Computed values

With HSE06, we obtain for orthorhombic Ag3Sn (+2% (001) biaxial strain) a density of states within about 0.2 eV of the Fermi level of 0.205 states/eV per atom and a mean in-plane stress, positive in tension of 2.011 GPa.